Pt6Cu8SnPb (P-1) was studied in HISS (remark: doubtful: it includes the strain energy of another functional's geometry), where its E_mix (ref. Pt3Cu4Sn and Pt3Cu4Pb, both C2/m) equals 1.080 meV per atom.